rhombohedral indium(II) selenide, oxygen-for-selenium substitution, substitutional site 3a, coordination number 3 with In ligands, mean bond length at the site 2.65 Å
functional: DD-RSH-CAM
nearest-neighbor O-In distance (charge state 0): 2.12 Å
O off-site displacement, q = 0: 0.80 Å

indium monoarsenide, oxygen-for-arsenic substitution
functional: HSE06
nearest-neighbor O-In distance (charge state +1): 2.22 Å
O off-site displacement, q = +1: 0.45 Å